DFT results

Task: estimate the r2SCAN+U result for Mg2NiNb2O8 in C2/c.
Answer: mean atomic volume 10.9 Å³/atom

Q: What does r2SCAN give for ScFeB$_{4}$ in Pbam, no. 55?
A: The mean atomic volume is 8.6 Å³/atom.